{"compound": "Rb2CuTaSe4", "space_group": "Fddd", "system": "(010) surface, 10.4 Å film", "method": "GGA-PBEsol", "surface energy σ [J m-2]": 0.25}
{"compound": "CoNiInSb (cobalt nickel indium antimonide)", "space_group": "P2₁, No. 4", "system": "(100) surface plane, thickness t = 9.7 Å", "method": "r²SCAN", "surface energy σ [J m-2]": 0.61}